rhombohedral ordered LiTa0.75Nb0.25O3 in R3, rhombohedral
functional: r2SCAN
V/N: 10.5 Å3/atom

Ga2GeTe in I-42d
functional: r2SCAN+rVV10
V/N: 26.2 Å3/atom